DFT results

- hexagonal Lu₅Pb₃ (#193): r2SCAN density 11.49 g/cm³, energy above competing phases -73 meV/atom, cohesive energy 4.35 eV/atom, states at Fermi level 0.49 per eV per atom
- Ho2O3 (Ia-3): HSE06 (remark: 4f levels left out) calculated band gap 5.57 eV [measured: band gap 5.42 eV]
- orthorhombic Mg₂Ni₂Sn (#71): r2SCAN+rVV10 plasma frequency along a 6.63 eV, plasma frequency along b 4.00 eV, plasma frequency along c 4.33 eV, highest plasma frequency of any direction 6.63 eV
- BaCuScTe3 (Cmcm), wavelength: 405, thickness: 500, diameter: 20, bias: 1.2, gap: HSE06, bands: semilocal: a photodiode's simulation (drift-diffusion, with HSE06's gap and AMSET on r2SCAN's bands) photodiode bandwidth 14.01 GHz, quantum efficiency at 405 nm 100 %, bandwidth-efficiency product 14.01 GHz, saturation current density 1748.3 A/cm²
- monoclinic Sr₅MoN₅ (#12), temperature: 300, mass of: Mo, mass: 52.0: Boltzmann equation in r2SCAN+rVV10, with Mo's mass set to 52 share of the lattice thermal conductivity that is tunnelling between modes at 300 K by the Boltzmann equation in r2SCAN, with one element's mass changed 11.83 %, share of the heat-carrying phonons' scattering that is by four-phonon collisions at 300 K by the Boltzmann equation in r2SCAN, with one element's mass changed 7.2 %, free path beyond which half of the heat is carried at 300 K by the Boltzmann equation in r2SCAN, with one element's mass changed 36.5 nm, lattice thermal conductivity along a at 300 K by the Boltzmann equation in r2SCAN, with one element's mass changed 2.41 W/(m K), lattice thermal conductivity along b at 300 K by the Boltzmann equation in r2SCAN, with one element's mass changed 2.57 W/(m K), lattice thermal conductivity along c at 300 K by the Boltzmann equation in r2SCAN, with one element's mass changed 1.48 W/(m K)
- T2-MgAl2C2 (P-3m1): Boltzmann equation in r2SCAN+rVV10 share of the lattice thermal conductivity that is tunnelling between modes at 300 K by the Boltzmann equation in r2SCAN 1.98 %, ratio of the best direction's lattice thermal conductivity to the worst's at 300 K by the Boltzmann equation in r2SCAN 1.50, lattice thermal conductivity in its worst direction at 300 K by the Boltzmann equation in r2SCAN 15.09 W/(m K), mean width of the phonons, as a share of their frequency, at 300 K by the Boltzmann equation in r2SCAN 1.42 %, mean lattice thermal conductivity in r2SCAN with dispersion forces at 300 K 20.16 W/(m K)
- tetragonal MgHgCd₂Te₄(101) slab (#121): r2SCAN+rVV10 surface energy 0.48 J/m²
- A15 Zr3Au (Pm-3n), (211) surface: r2SCAN+rVV10 work function 3.71 eV
- pyrochlore Lu₂Sn₂O₇: r2SCAN lattice thermal conductivity along a at 300 K by the Boltzmann equation in r2SCAN 2.38 W/(m K), lattice thermal conductivity along b at 300 K by the Boltzmann equation in r2SCAN 2.38 W/(m K), lattice thermal conductivity along c at 300 K by the Boltzmann equation in r2SCAN 2.38 W/(m K), free path beyond which half of the heat is carried at 300 K by the Boltzmann equation in r2SCAN 28.1 nm, mean lattice thermal conductivity with one isotope of each element at 300 K by the Boltzmann equation in r2SCAN 2.39 W/(m K), share of the heat-carrying phonons' scattering that is by four-phonon collisions at 300 K by the Boltzmann equation in r2SCAN 18.7 %
- rhombohedral ordered Mg₂Ge₀.₅Si₀.₅ (#166): AMSET without the carriers' screening of phonons (r2SCAN's bands fitted to HSE06's, with spin-orbit coupling) mobility of holes at 300 K by AMSET 162 cm²/(V s), peak power factor with holes at 300 K by AMSET 30.4 μW/(cm K²), Seebeck coefficient with 10¹⁹ holes per cm³ at 300 K by AMSET 309 μV/K, peak figure of merit with holes at 300 K for an assumed lattice 0.52, mobility of holes at 300 K by AMSET along the second-best axis 164 cm²/(V s), rate at which polar phonons scatter holes in the pure crystal at 300 K 23.2 per ps
- orthorhombic ZrSnTe₄ (#36): r2SCAN+rVV10 density 6.23 g/cm³, energy above competing phases 5 meV/atom, cohesive energy 3.89 eV/atom
- rhombohedral NiHfF₆ (#148): HSE06 (remark: relaxed again into space group Fm-3m, with a volume 14% larger than its try's) highest vibration at Γ, without the longitudinal shift, in HSE06 676 cm⁻¹, scattering efficiency of the strongest Raman line above 50 cm⁻¹ in HSE06 9.8 10⁻⁹ per cm and steradian, scattering efficiency of all the Raman lines above 50 cm⁻¹, longitudinal ones aside, in HSE06 18.4 10⁻⁹ per cm and steradian, share of the strongest Raman line in the spectrum's area, in HSE06 53 %